{"formula": "gaseous SnMe3(acac)", "case": "name: (acetylacetonato)trimethyltin", "xc": "binary-encounter-Bethe (BEB) theory on G0W0 levels//ωB97X-D3(BJ)", "remark": "not checked against measurements", "total electron-impact ionization cross section Q_ion(70 eV) [Å²]": 30.0, "total electron-impact ionization cross section Q_ion(100 eV) [Å²]": 29.2, "total electron-impact ionization cross section Q_ion(200 eV) [Å²]": 23.1, "total electron-impact ionization cross section Q_ion(500 eV) [Å²]": 13.5, "total electron-impact ionization cross section Q_ion(1000 eV) [Å²]": 8.18}
{"formula": "a shorted capacitor of polar (Pca21) ZrO2 (001) between NiO2-ended LaNiO3(001) electrodes", "case": "8 cation planes thick, cubic perovskite LaNiO3 strained to fit the film, abrupt single-domain model, polarization counted from cubic fluorite", "xc": "PBEsol on r²SCAN+rVV10 geometries", "remark": "the same calculation in r2SCAN+rVV10 missed its lab check; the electrode is strained by up to 5.7%; an electrode reconstructed; sensitive to spin; carriers spilled into the film in r2SCAN+rVV10, so barriers and fields reflect a pinned band edge, not the interface; includes any change in the interface's bonding", "change in electron barrier height on polarisation reversal (pointing away from the electrode minus towards it) [eV]": -0.01}
{"formula": "non-crystalline In-Zn oxide of metal composition In:Zn = 1:3", "case": "O atom (bonded to 4 Zn; 3.77 Å from the defect) at interstitial H (charge +1; as a hydroxyl; nearest metals Zn at 2.4 Å, Zn at 2.4 Å, Zn at 2.6 Å, Zn at 2.6 Å and In at 2.6 Å)", "xc": "r²SCAN", "remark": "such values missed their lab check; a learned potential made the glass", "electric quadrupole coupling constant C_Q of the O-17 nucleus [MHz]": -1.43, "asymmetry parameter of the nuclear quadrupole interaction": 0.78}
{"formula": "Ru(0001) with no preadsorbed species", "case": "band of the symmetric Ru-C stretch of CH2 bonded to C and three Ru (mixed with the skeletal bend at Ru bonded to C and 9 Ru; one mode per cell) at the reacting site before the step Et* → CH2=CH2* + H* (earlier: Et is adsorbed alone), 1.0 nm² per periodic cell", "xc": "r²SCAN+rVV10", "remark": "not checked against measurements", "infrared intensity I⊥ (per cell, field perpendicular to the surface plane) [km/mol]": 0.3}
{"formula": "HfO2", "sg": "Pca21", "case": "Sc on Hf's site next to interstitial H, in its lowest form at each charge", "xc": "DD-r²SCAN", "remark": "not checked against measurements", "minimum principal component of the elastic dipole tensor for q = 0 (positive = expansive) [eV]": -0.5, "intermediate eigenvalue of the elastic dipole tensor in charge state 0 (positive for lattice expansion) [eV]": 2.6, "largest principal value of the elastic dipole tensor in charge state 0 (positive for lattice expansion) [eV]": 4.9}
{"formula": "thermal ALD of Ir on Ir(111) from Ir(hfac)(CO)2, then O2, then NH3", "case": "doses: 10 Pa for 2 s then 100 Pa for 10 s then 100 Pa for 10 s, with 5 s purges, hfac: hexafluoroacetylacetonate", "xc": "a mean-field microkinetic model on optB88-vdW//rev-vdW-DF2 (worse than guessing on published processes)", "remark": "this model missed its lab check; the model has no sink for the precursor's carbon, so any that stays limits growth; self-limited growth; the outcome rests on a by-product's vapour pressure, which is very unsure", "net Ir loading per cycle at T = 400 °C [atoms/nm²]": 1.0}
{"formula": "an O vacancy near the interface of amorphous SiO2 on β-Ga2O3(010)", "case": "0.4 Å into the amorphous SiO2 from interface 1, at a site bonded to 2 Ga + 1 Si", "xc": "HSE06", "remark": "one site in one model; this method missed its lab check", "isotropic 69Ga hyperfine splitting constant of the atom bearing the most spin density, in the +1 charge state [MHz]": 5140.8}
{"formula": "near-interface O vacancy holding 2 F atoms at SiO2 on (11-20)-oriented 4H-SiC", "case": "d_int = 0.6 Å (in a-SiO2, from interface #1)", "xc": "HSE06", "remark": "one site in one model; not checked against measurements", "passivation energy (negative if exothermic) relative to molecular F2, for EF at the 4H-SiC mid-gap [eV]": -7.39, "passivation reaction energy (negative if exothermic) from 2 HF, releasing H2 (Fermi level at mid-gap of 4H-SiC) [eV]": -1.58}
{"formula": "hexafluoroacetylacetone (enol) adsorbed on Si(100)-(2×1), with one NH2 and one H on each dimer, and every NH2 on the same side of the row", "case": "molecular adsorbate, areal density 0.85 nm⁻²", "xc": "RPBE-D3//r²SCAN+rVV10", "remark": "not checked against measurements; at best metastable, as a reacted form is lower in r2SCAN+rVV10", "adsorption energy (negative if bound) [eV]": -0.51}
{"formula": "reaction Ti(CH3)Cl3* → Ti(CH3)Cl2* + Cl* on Al-terminated γ-TiAl(110) precovered with 8.8 H per nm²", "case": "slab cell with a surface area of 1.37 nm²", "xc": "harmonic transition-state theory on RPBE//rev-vdW-DF2", "remark": "may be too fast, as any rise to the separated fragments isn't counted", "log10 of the forward rate coefficient in s⁻¹ at 200 °C": 9.2, "log10 of the forward rate coefficient in s⁻¹ at 300 °C": 9.9, "log10 of the forward rate coefficient in s⁻¹ at 400 °C": 10.4, "log10 of the reactive sticking coefficient at 300 °C, neglecting site blocking by the layer": 0.0}
{"formula": "a Ge dangling bond (backed by two Si and one Ge) near the interface of SiO2 on relaxed Si0.5Ge0.5(001)", "case": "0.5 Å into the Si0.5Ge0.5 from interface 2, total charge 0, reaction: Ge-H + H2O → Ge-OH + H2", "xc": "HISS", "remark": "one path at one site in one model; the products have a lower arrangement; not checked against measurements", "final-state energy relative to the isolated neutral passivated site and gas-phase H2O [eV]": 1.07}
{"formula": "partially F-terminated AlN(0001) (three F to every four top Al atoms)", "case": "C atom (bonded to 3 H and N; C-N 1.50 Å) of intact adsorbed HNMe2, θ = 1.00 nm⁻²", "xc": "HSE06 ΔSCF on r²SCAN+rVV10 geometries", "remark": "not checked against measurements; the slab has an unscreened polarization field; a bond of the surface opens", "core-level shift of C 1s, referenced to C bonded to 3 H and N in isolated gas-phase HNMe2 [eV]": -0.33}
{"formula": "pristine anatase TiO2(101)", "case": "surface Ti atom (bonded to H and 5 O; 0.7 Å below the adsorbate-free surface's top heavy atom) beside the adsorbed product of the step SiH3* → SiH2* + H* (earlier: SiH3(NiPr2) dissociates at its bond to NiPr2), θ = 0.86 nm⁻²", "xc": "r²SCAN ΔSCF on r²SCAN+rVV10 geometries", "remark": "its lab check passed, but had no case like this; the product may have lower forms; less sure, as electrons probably drifted into a level that the hole pulls down; less sure for a transition metal in a compound", "titanium 2p3/2 core-electron binding energy shift (ΔCEBE) from the same level in the substrate [eV]": -0.73, "Ti 2p3/2 XPS shift due to final-state effects, measured from the substrate's own peak [eV]": 0.00}
{"formula": "amorphous indium gallium zinc oxide with an atomic ratio of In:Ga:Zn = 1:2:1", "case": "H atom (neighbours Zn at 1.66 Å (which has 3 O), In at 1.87 Å (5 O); nearest O at 2.69 and 2.70 Å) at an O vacancy holding one H (charge +1; as H on metal; the missing O was bonded to 1 In and 2 Zn; nearest metals Zn at 1.9 Å, In at 1.9 Å, Zn at 1.9 Å, Ga at 3.5 Å and Ga at 3.7 Å)", "xc": "LAK on r²SCAN geometries", "remark": "such values missed their lab check, which had only other elements; a learned potential made the glass; includes a lasting rearrangement of the glass", "²H quadrupole coupling constant C_Q [MHz]": 0.077, "asymmetry parameter of the nuclear quadrupole interaction": 0.10}
{"formula": "single Sb adatom on a MoTe2 monolayer", "xc": "PBEsol", "remark": "not checked against measurements", "Ead, free-atom reference (negative for exothermic adsorption) [eV]": -0.617}
{"formula": "hydrogen-passivated germanium (001) surface with 2×1 periodicity", "case": "reaction SiHCl3(g) + H* → SiHCl2* + HCl(g) (exchange with a surface group; the two bonds swap partners) at a surface Ge atom, in-plane supercell area 2.56 nm²", "xc": "r²SCAN+rVV10", "zero-point energy correction to the activation energy from the adsorbed state [eV]": -0.08, "ΔZPE of the transition state relative to the separated reactants [eV]": -0.06, "ΔZPE_ads before reaction [eV]": 0.02, "zero-point vibrational contribution to the energy of reaction, from isolated reactants to isolated products [eV]": -0.05}
{"formula": "cleavage of the Si-N bond in Si(OH)2F-NHSiH3 (Si3N4 cluster model) by aqueous HF in the presence of H3PO4", "case": "3 additional explicit water molecules, 1 M preassociated etchant, associative pathway", "xc": "ωB97M-V/C-PCM//B3LYP-D4", "remark": "this method missed its lab check", "ΔG(INT3, adduct) vs. separated reactants at 25 °C [kJ/mol]": -8.8, "G(TS4) − G(separated reactants) for Si-N cleavage at 25 °C [kJ/mol]": -3.5, "G_rel of the product complex (25 °C, reference: infinitely separated reactants) [kJ/mol]": -46.2}
{"formula": "fluorinated silicate glass (SiOF) containing 7 at.% F (Si36F8O68 cell)", "case": "one HCl molecule, at one cell's bottleneck, in a ring of 10 Si and 10 O atoms, centred 1.74 Å from the nearest atom of the undisturbed glass, closest contact H to O 1.82 Å", "xc": "transition-state theory on r²SCAN+rVV10", "remark": "not checked against measurements; the glass is a bond-switching model; may hold only below about 10^5 Pa; uncertain by an order of magnitude or more; a real film may be far more permeable", "cell-specific log10 permeability (mol/(m s Pa), dilute gas, T = 25 °C)": -33.3}
{"formula": "reaction SiH3CH3* → CH3* + SiH3* on Si-terminated tetragonal MoSi2(112) precovered with 6.5 CH3 per nm²", "case": "slab cell with a surface area of 1.24 nm²", "xc": "harmonic transition-state theory on rev-vdW-DF2", "remark": "this method missed its lab check on clean surfaces' barriers; the surface itself rearranges; the layer rearranges into a lower form than its reference; the layer has a lower arrangement that the search missed; the barrier may be far too high, as the path may not begin at the reactant's lowest pose; counts from the reactant's rearranged layer; the top may be too high, as its layer is in a higher form than the reactant's; may include a further rebuilding of the surface", "log10 of the forward rate coefficient in s⁻¹ at 200 °C": -20.0, "log10 of the forward rate coefficient in s⁻¹ at 300 °C": -14.7, "log10 of the forward rate coefficient in s⁻¹ at 400 °C": -10.9}
{"formula": "GeS2 (amorphous)", "case": "reaction Ge-S + NH3 → Ge-NH2 + H-S of one molecule with one Ge-S bond, reacted configuration for one typical 2.21 Å bond, starting first shell of attacked Ge: 4 S, of departing S: 2 Ge, starting angle at S 99°", "xc": "r²SCAN+rVV10", "remark": "a learned potential made the glass", "Bader charge on the attacked Ge atom [e]": 1.61, "net atomic charge of the leaving S from Bader analysis [e]": -0.35, "QTAIM charge of the molecule's N atom [e]": -1.34, "transferred-H Bader charge [e]": 0.01}
{"formula": "TaN (tantalum nitride)", "sg": "P-62m, No. 189", "case": "(10-10) surface, ε-phase structure, 18.0 Å slab, with a stepped cut in a cell of 2.91 × 10.40 Å", "xc": "r²SCAN", "remark": "r2SCAN probably overstates the clean faces' magnetism; may depend on the slab's thickness", "vacuum work function (the lower of its 2 distinct values) [eV]": 4.08, "vacuum work function (the higher of its 2 distinct values) [eV]": 4.40}
{"formula": "interstitial Cl in amorphous Ga-Zn oxide (Ga:Zn = 2:1)", "case": "at a site where it rests at charge -1 as a chloride ion, with Cl bonded to Zn at 2.28 Å, Zn at 2.71 Å, Zn at 2.82 Å, Fermi level at the conduction band minimum, against ½Cl2", "xc": "HISS", "remark": "a learned potential made the glass; not checked against measurements; one site in one model", "formation energy at charge -1 [eV]": -1.93}
{"formula": "non-crystalline In-Zn oxide of metal composition In:Zn = 1:5", "case": "Zn atom (bonded to 4 O; 3.00 Å from the defect) at interstitial H (charge -1; as H on metal; nearest metals Zn at 1.6 Å, Zn at 1.9 Å, Zn at 2.1 Å, Zn at 3.0 Å and Zn at 3.1 Å)", "xc": "r²SCAN", "remark": "not checked against measurements; a learned potential made the glass; usually not the lowest form at this charge; without the cell's charged background, about 0.2 eV higher per unit of positive charge; with the core hole its sign may differ", "ΔEB(Zn 1s, initial state) with respect to the pristine-film Zn average [eV]": -0.49, "initial-state chemical shift of the Zn 1s XPS binding energy from the same atom's defect-free value [eV]": -0.28}
{"formula": "heavily As-doped diamond (Fd-3m, doping concentration 2.8 × 10²¹ cm⁻³, 1.56% of C lattice sites)", "case": "neutral dopants in a periodic supercell, undoped r2SCAN lattice parameters, without SOC", "xc": "LAK on r²SCAN geometries", "remark": "the same calculation in HSE06 missed its lab check", "rigid-band electron optical effective mass of the undoped host at equal carrier density [m_e]": 0.431, "unscreened ħω_p (undoped host, rigid bands, same electron concentration) [eV]": 2.98}
{"formula": "amorphous indium gallium zinc oxide with an atomic ratio of In:Ga:Zn = 1:3:6", "case": "Ga atom (bonded to 4 O; 3.68 Å from the defect) at an O vacancy holding one H (charge +1; as H on metal; the missing O was bonded to 1 Ga and 2 Zn; nearest metals Zn at 1.8 Å, Ga at 1.8 Å, Ga at 2.8 Å, Zn at 2.9 Å and Zn at 3.4 Å)", "xc": "LAK on r²SCAN geometries", "remark": "such values missed their lab check; a learned potential made the glass", "nuclear quadrupole coupling constant C_Q of ⁷¹Ga [MHz]": 16.7}
{"formula": "gas-phase conversion of Al(CH3O)2F to Al(CH3O)3 via protonolysis by CH3OH with release of HF", "xc": "collision-limit rate theory on PW6B95-D3(BJ)//ωB97X-D3(BJ)", "remark": "the same calculation in ωB97M-V missed its lab check on rates; no saddle was found, and the real rate may be far lower", "common logarithm of an upper bound on the second-order rate coefficient in cm³ molecule⁻¹ s⁻¹ at 100 °C in the infinite-pressure limit": -17.5, "common logarithm of an upper bound on the second-order rate coefficient in cm³ molecule⁻¹ s⁻¹ at 200 °C in the infinite-pressure limit": -16.1, "common logarithm of an upper bound on the second-order rate coefficient in cm³ molecule⁻¹ s⁻¹ at 300 °C in the infinite-pressure limit": -15.2, "common logarithm of an upper bound on the second-order rate coefficient in cm³ molecule⁻¹ s⁻¹ at 400 °C in the infinite-pressure limit": -14.5}
{"formula": "excess fluorine atom in a-W4N", "case": "mean over sampled cells, zero-point vibrations neglected", "xc": "RPBE on rescaled r²SCAN geometries", "remark": "not checked against measurements; a most stable site has a host atom moved to another place, and a lower one may have been missed; the glass itself settled at a site, which makes this unsure; a cell of the glass isn't fully settled; a learned potential made the glass", "dissolution energy per atom from gaseous F2 at the most stable site [eV]": -1.74}
{"formula": "single Pd atom adsorbed at an A-type, square-microfaceted step of Re(0001)", "xc": "transition-state theory on PBEsol with r²SCAN+rVV10's prefactor", "remark": "the same calculation in r2SCAN+rVV10 missed its lab check on barriers", "terrace hopping rate per path at 25 °C [s⁻¹]": 2.4e+06, "terrace hopping rate per path at 100 °C [s⁻¹]": 3.8e+07, "terrace hopping rate per path at 250 °C [s⁻¹]": 9.2e+08, "terrace hopping rate per path at 400 °C [s⁻¹]": 5.4e+09}
{"formula": "amorphous HfO2 on amorphous In3GaZn2O8", "case": "Zn atom (bonded to 5 O at 1.97 to 2.08 Å; bonded to the added O; 0.4 Å into the amorphous In3GaZn2O8 from the interface) at interstitial O (charge -2; 0.8 Å into the amorphous In3GaZn2O8 from the interface) in a stack", "xc": "PBEsol ΔSCF on HSE06 geometries", "remark": "atoms' shifts narrowly missed their lab check; one small model of the interface; includes a wider rearrangement of the stack", "Zn 2p core-level shift relative to the same atom in the defect-free structure [eV]": -0.60, "contribution of initial-state effects to the zinc 2p XPS shift compared with the same atom without the defect [eV]": -0.69, "ΔEB^final(Zn 2p), screening term only, vs. the same atom without the defect [eV]": 0.09}
{"formula": "4H-SiC", "case": "antisite silicon on the carbon sublattice neighboring the fluorine interstitial, lowest-energy structure taken separately for each charge", "xc": "r²SCAN", "remark": "not checked against measurements", "lowest principal value of the elastic dipole tensor for q = +3, EF = E_VBM (positive = expansive) [eV]": -0.1, "median eigenvalue of Pij for q = +3 and EF = Ev (positive = lattice expansion) [eV]": 34.8, "highest principal component of the elastic dipole tensor, P_max (charge state +3, Fermi level at the valence band maximum, positive for expansion of the host) [eV]": 41.9}
{"formula": "amorphous indium gallium zinc oxide with an atomic ratio of In:Ga:Zn = 2:3:1", "case": "O atom (bonded to 2 In and 1 Ga at 1.81 to 2.15 Å), quenched structure 8, no defects", "xc": "HSE06 on r²SCAN geometries", "remark": "such values missed their lab check; a learned potential made the glass", "electric quadrupole coupling constant C_Q of the O-17 nucleus [MHz]": 5.46}
{"formula": "Ru2Al3", "sg": "I4/mmm", "case": "free-standing 2.86 nm thick (001) film, 20 atomic layers, both faces Al-terminated and cut 1.26 Å above the next Ru layer, 300 K, current along [110]", "xc": "r²SCAN", "remark": "not checked against measurements", "ballistic Landauer conductance per width [G₀/nm]": 18.2, "Sharvin conductance per unit area [×10¹⁵ S/m²]": 0.494, "ballistic conductance per unit area relative to bulk": 0.962, "(σ/τ)/(σ/τ)_bulk at equal constant τ": 1.01}